Computed values

an As dangling bond (backed by one As, one Ga and one In) near the interface of Al2O3 on As-terminated In0.5Ga0.5As(001), 1.4 Å into the In0.5Ga0.5As from interface 2, the lower As-terminated (001) face of In0.5Ga0.5As against Al2O3, total charge 0, reaction: among the atoms of As-Cl + H2O, a step that breaks As-Cl, Al-O, Al-O and O-H and forms As-O, O-H, O-Al, Al-Cl and Al-O; HISS (remark: one path at one site in one model; an end point may not be fully relaxed; not checked against measurements); product-state energy referenced to the isolated neutral passivated defect and gaseous H<sub>2</sub>O: 0.82 eV